Computed values

[r2SCAN on r2SCAN+rVV10 geometries] uncovered (0001) face of cobalt, O atom (bonded to C, and to 2 Co of the surface) of intact adsorbed acetic acid, surface coverage 1.19 nm⁻²: ground-state q_Bader(O) = -1.26 e, Bader charge on core-ionised O, counting the hole's positive charge = -0.80 e, core-hole-induced increase in the adsorbate's Bader electron count (overestimates CT) = 0.76
[r2SCAN meta-GGA] bixbyite indium oxide in Ia-3, Se-for-O substitution, charge 0, atom: O with 4 In at 2.09 to 2.25 Å, 4.3 Å from the defect: O Bader charge q (ground state) = -1.27 e, shift in the QTAIM atomic charge of O from its value in the defect-free crystal = 0.02 e
[r2SCAN meta-GGA] 4H-silicon carbide, O–Al complex (O(i)–Al(Si)), 4H polytype, charge -1, on the Si site with 4 C at 1.88 to 1.89 Å, atom: O with 1 C at 1.42 Å, 1 Si at 1.60 Å and 1 Al at 2.20 Å, part of the defect: O Bader charge q (ground state) = -1.48 e
[r2SCAN meta-GGA] β-gallium oxide, As-for-Ga substitution, charge 0, on the Ga site with 6 O at 1.94 to 2.07 Å, atom: O with 2 Ga at 1.86 to 2.04 Å and 1 As at 1.91 Å, 1.9 Å from the defect: O Bader charge q (ground state) = -1.25 e, shift in the QTAIM atomic charge of O from its value in the defect-free crystal = 0.05 e
[r2SCAN on r2SCAN+rVV10 geometries] hydroxylated monoclinic ZrO2(-111), with 4.5 bridging OH per nm², O atom (bonded to H and C, and to Zr of the surface; donating an H bond to O) of intact adsorbed iPrOH, coverage 0.75 per nm² (remark: a bond of the surface opens): ground-state q_Bader(O) = -1.27 e, Bader charge on core-ionised O, counting the hole's positive charge = -0.76 e, core-hole-induced increase in the adsorbate's Bader electron count (overestimates CT) = 0.22
[r2SCAN on r2SCAN+rVV10 geometries] hydroxyl-terminated α-Al2O3(0001) at a bridging OH coverage of 15.3 nm⁻², surface O atom (bonded to H and 2 Al, and to In of the adsorbate; donating 2 H bonds to O; level with the adsorbate-free surface's top heavy atom; one of 2 alike) beside intact adsorbed InCl3, surface coverage 0.73 nm⁻²: ground-state q_Bader(O) = -1.49 e, Bader charge on core-ionised O, counting the hole's positive charge = -0.92 e, range of initial-state O 1s core-level shifts among like atoms (max − min) = 0.09 eV
[r2SCAN meta-GGA] alpha-quartz silica, O vacancy, charge state +2: net Bader charge of one oxygen atom located 3.5 Å from the centre of the defect = -1.58 e, net Bader charge of one silicon atom located 3.6 Å from the centre of the defect = 3.15 e, net Bader charge of one oxygen atom located 3.7 Å from the centre of the defect = -1.59 e, net Bader charge of one oxygen atom located 4.1 Å from the centre of the defect = -1.61 e, mean QTAIM charge q(Si) of 2 atoms 4.4 Å from the centre of the defect = 3.21 e, net Bader charge of one oxygen atom located 4.4 Å from the centre of the defect = -1.59 e
[r2SCAN meta-GGA] platinum dialuminide in Fm-3m, O bound to the Pt vacancy, nearest neighbors of O: 3 Al: Bader charge on O = -1.77 e, volume of the O atom's Bader basin = 16.5 Å3
[r2SCAN on r2SCAN+rVV10 geometries] hydroxylated anatase TiO2(001) at a terminal OH coverage of 4.7 nm⁻², surface O atom (bonded to 2 Ti, and to Hf of the adsorbate; 0.9 Å below the adsorbate-free surface's top heavy atom) beside reacted Hf(NMe2)4 (turned into C8H25HfN4 (with H from the slab, on O and Ti)), surface coverage 0.78 nm⁻² (remark: the real surface's full reconstruction is left out; other products may be lower): ground-state q_Bader(O) = -1.19 e, Bader charge on core-ionised O, counting the hole's positive charge = -0.75 e
[r2SCAN on r2SCAN+rVV10 geometries] amorphous HfO2 surface with OH at an areal density of 6.7 nm⁻², surface O atom (bonded to H and Hf, and to Si of the adsorbate; 2.0 Å below the adsorbate-free surface's top heavy atom; one of 2 alike) beside intact adsorbed SiF4, surface coverage 0.84 nm⁻² (remark: one small patch, and a learned potential made the glass): ground-state q_Bader(O) = -1.40 e, Bader charge on core-ionised O, counting the hole's positive charge = -0.87 e, range of initial-state O 1s core-level shifts among like atoms (max − min) = 0.10 eV
[r2SCAN meta-GGA] IGZO in P2/m, F–F complex (F(i)–F(i)), Ga and Zn ordered in rows, charge -2, on the O site with 2 Ga at 1.90 Å and 2 Zn at 1.99 to 2.34 Å, atom: O with 1 Ga at 1.81 Å and 2 Zn at 1.97 to 2.00 Å, part of the defect: O Bader charge q (ground state) = -1.29 e
[r2SCAN meta-GGA] W(110)/a-Al2O3/W(110) (+6.2 O/nm²), O atom (bonded to 3 Al at 1.85 to 2.10 Å and 1 W at 2.11 Å; 2.1 Å into the amorphous Al2O3 from the electrode's outer plane) in a stack (remark: one small model of the interface; the stack has a lower, rebuilt form): q_Bader(O) in the ground state = -1.63 e, number of extra electrons on the core-ionised atom in bands within approximately 1 eV of the Fermi level = -0.01
[r2SCAN meta-GGA] Si2N2O in Cmc21, O on N's site next to interstitial H, charge 0: net Bader charge of one oxygen atom located 4.1 Å from the centre of the defect = -1.64 e, net Bader charge of one oxygen atom located 4.3 Å from the centre of the defect = -1.64 e, net Bader charge of one nitrogen atom located 4.6 Å from the centre of the defect = -2.31 e, net Bader charge of one nitrogen atom located 4.7 Å from the centre of the defect = -2.31 e, net Bader charge of one silicon atom located 5.1 Å from the centre of the defect = 3.13 e
[r2SCAN on r2SCAN+rVV10 geometries] Mo(110) surface with a 1/2 ML (2×1) oxygen overlayer in threefold sites, O atom (in C2F3O2; bonded to C, and to 3 Mo of the surface) of reacted CF3COOH (split into C2F3O2 (on Mo) and H (on Mo)), surface coverage 0.89 nm⁻² (remark: other products may be lower): ground-state q_Bader(O) = -1.22 e, Bader charge on core-ionised O, counting the hole's positive charge = -0.76 e, core-hole-induced increase in the adsorbate's Bader electron count (overestimates CT) = 0.44
[r2SCAN on r2SCAN+rVV10 geometries] Ru(0001)-(2×2) with 0.25 ML of O in hcp sites, surface O atom (bonded to 2 Ru, and to Si of the adsorbate; 0.5 Å above the adsorbate-free surface's top heavy atom) beside reacted SiMe2Cl2 (split into C2H6ClSi (on O and Ru) and Cl (on Ru)), surface coverage 0.99 nm⁻² (remark: other products may be lower): ground-state q_Bader(O) = -1.37 e, Bader charge on core-ionised O, counting the hole's positive charge = -0.88 e
[r2SCAN on r2SCAN+rVV10 geometries] a-Si3N4 surface at coverages of 4.3 nm⁻² for NH2 and 4.3 nm⁻² for NH, O atom (bonded to O, and to Si of the surface) of intact adsorbed O3, surface coverage 0.86 nm⁻² (remark: one small patch, and a learned potential made the glass; the surface is metastable, as it has a lower form; at best metastable, as a reacted form is lower; less sure, as electrons probably drifted into a level that the hole pulls down): Bader charge on core-ionised O, counting the hole's positive charge = -0.38 e, core-hole-induced increase in the adsorbate's Bader electron count (overestimates CT) = 0.35